{"compound": "CuZnGa₂Al(NH₃)Se₅S", "space_group": "Pmn2₁, no. 31", "method": "rev-vdW-DF2", "computed ΔE (lowest direct gap − fundamental gap, free-standing 1L) [eV]": 0.00, "depth of the highest occupied state below the vacuum level in an isolated layer [eV]": 2.03, "vacuum potential step across an isolated monolayer [eV]": 0.00, "computed band gap increase from bulk to freestanding monolayer [eV]": -0.12, "net magnetic moment per unit area of a freestanding monolayer [μB per nm²]": 0}
{"compound": "Hg₆SiAs₂S₂F₆", "space_group": "P3m1, no. 156", "method": "r²SCAN+rVV10", "computed ΔE (lowest direct gap − fundamental gap, free-standing 1L) [eV]": 0.17, "depth of the highest occupied state below the vacuum level in an isolated layer [eV]": 6.00, "vacuum potential step across an isolated monolayer [eV]": 0.12, "computed band gap increase from bulk to freestanding monolayer [eV]": 0.98, "net magnetic moment per unit area of a freestanding monolayer [μB per nm²]": 0}